First-principles data

Calculations on Ge2SiS6 (space group Ibam) with r2SCANh (remark: without LO-TO splitting) yield a highest phonon wavenumber at q = 0 (without LO–TO splitting) of 608 1/cm.
Calculations on Bi3In5Se12 (space group Ia-3d) with HSE06+D3 (remark: without LO-TO splitting) yield a highest phonon wavenumber at q = 0 (without LO–TO splitting) of 268 1/cm.